Computed values

Q: What does rev-vdW-DF2 give for the band of the O-H stretch of hydrogen-bonded OH bonded to Si (the higher in wavenumber of 2 such; one mode per cell) at the reacting site after the step O-SiMe3* + SiH(NMe2)3 → O-SiH(NMe2)2* + SiMe3(NMe2) (earlier: SiMe3(NMe2) binds at O-H and loses NMe2 as HNMe2) on low-cristobalite SiO2(101) (single-silanol coverage: 4.9 nm⁻²) (A_cell = 1.6 nm²) (remark: not checked against measurements; the product may have lower forms)?
A: The IIR per cell (E ⊥ surface) is 15 km/mol.

Task: estimate the DFT (r2SCAN) result for an O atom (bonded to 2 Ga and 2 Zn; 3.87 Å from the defect) at interstitial H (charge -1; as H on metal; nearest metals Zn at 1.6 Å, Zn at 1.8 Å, Zn at 3.1 Å, Zn at 3.2 Å and Ga at 3.3 Å) in amorphous ternary oxide containing gallium and zinc in a mole ratio of 1 to 5 (remark: not checked against measurements; a learned potential made the glass; usually not the lowest form at this charge; without the cell's charged background, about 0.2 eV higher per unit of positive charge; with the core hole its sign may differ).
Answer: initial-state O 1s core-level binding energy shift relative to the O average in the defect-free film 0.46 eV and O 1s binding energy shift in the initial-state approximation, relative to the same atom without the defect -0.01 eV

Q: What does r2SCAN on r2SCAN+rVV10 geometries give for a surface Hf atom (bonded to 4 O and 2 F, and to Cl of the adsorbate; 1.1 Å below the adsorbate-free surface's top heavy atom) beside reacted SiCl4 (split into Cl3Si (on Hf and O) and Cl (on Hf)) on surface-fluorinated monoclinic HfO2(001) bearing 7.6 bridging fluorine atoms per square nanometer (adsorbed at an areal density of 0.95/nm²) (remark: one of several forms of this termination; the surface is metastable, as it has a lower form; other products may be lower)?
A: The Bader atomic charge q(Hf) in the electronic ground state is 2.64 e and the final-state partial charge on Hf from Bader analysis, including the charge of the core hole is 2.80 e.

Q: What does r2SCAN-D4//ωB97X-D3(BJ) give for the gas-phase dissociative ionization e⁻ + S(OH)(OtBu) → S(OH) + OtBu⁺ (rearranged) + 2 e⁻ (remark: not checked against measurements)?
A: The thermodynamic energy threshold E_thr at 0 K is 8.57 eV.